Simulation summary

When the point defect O_N in tetragonal La2ZnN2 in I4/mmm (on 1 of 10 sublattice sites) is calculated with DFT-HSE06 (remark: doubtful: it includes the strain energy of another functional's geometry), the substitution energy is -3.31 eV.